- Mo (Im-3m, no. 229), freestanding 0.67 nm (110) film, 3 atomic planes, ordered array of 7.1 N adatoms per nm² on the upper surface: PBEsol on rescaled r2SCAN geometries DOS at EF per conductor atom 0.755 states/(eV atom)
- CoSi2 (Fm-3m), randomly placed interstitial C atoms, 2.9 per 100 lattice sites, begun on the site that a DFT search chose: LDA on PBEsol geometries (remark: the interstitials may not be on their most stable site) density of states at the Fermi level 0.30 states/(eV atom)
- Al1 Ru1 (Pm-3m, no. 221), Ru lattice sites left vacant at random, c = 11.8/100 per lattice site, or 24% relative to Ru sites only: GGA-PBEsol density of states at the Fermi level 0.67 states/(eV atom)
- Ir (Fm-3m, no. 225), isolated [110] nanowire with a diameter of 0.45 nm, made, 3 atoms per period: PBEsol on rescaled r2SCAN geometries (remark: the relaxation wasn't fully converged; functionals differ widely on its moments) density of states at the Fermi level 2.44 states/(eV atom)
- Al1 Co1 (Pm-3m, no. 221), freestanding 1.2 nm (110) film, 6 atomic planes, ordered array of 8.9 F adatoms per nm² on the upper surface: GGA-PBEsol DOS at EF per conductor atom 0.475 states/(eV atom)
- Ni1 Si2 (Fm-3m, no. 225), atomic site-swapping disorder, long-range order parameter S = 0.50, with 1 fully ordered and 0 fully disordered: LDA on PBEsol geometries (remark: a cell changed shape, which a film might not allow; not fully relaxed) density of states at the Fermi level 0.34 states/(eV atom), total energy per atom referenced to the perfect lattice 0.220 eV per atom
- Ru (P6_3/mmc, no. 194), randomly distributed H interstitials, defect-to-lattice-site ratio 6.2:100: GGA-PBEsol density of states at the Fermi level 0.84 states/(eV atom)
- Al3Sc (Pm-3m), free-standing 3.07 nm thick (111) film, 13 atomic layers, with 3.5 H atoms/nm² adsorbed in an ordered layer on the top face: PBEsol on rescaled r2SCAN geometries DOS at EF per conductor atom 0.338 states/(eV atom)
- Cu (Fm-3m, no. 225), freestanding 1.24 nm (111) film, 6 atomic planes, ordered array of 9 N adatoms per nm² on the upper surface: RPBE on rescaled r2SCAN geometries DOS at EF per conductor atom 0.405 states/(eV atom)
- Mo1 Si2 (I4/mmm, no. 139), freestanding 0.68 nm (110) film, 3 atomic planes, ordered array of 5.6 O adatoms per nm² on the upper surface: PBEsol on rescaled r2SCAN geometries DOS at EF per conductor atom 0.397 states/(eV atom)